DFT results

r²SCAN+rVV10 predicts that an I atom (in GeI2; bonded to Ge; one of 2 alike) of the adsorbed product of the step O-H* + O-GeI3* → (O)2GeI2* + HI (earlier: GeI4 binds at O-H and loses I as HI) on amorphous SiO2 with 4.1 OH per nm² (coverage 0.69 per nm²) (remark: one small patch, and a learned potential made the glass; the surface is metastable, as it has a lower form; the product may have lower forms) has an interatomic distance between bonded I and Ge atoms of 2.49 Å and a height above the topmost non-hydrogen atom of the adsorbate-free surface of 2.3 Å.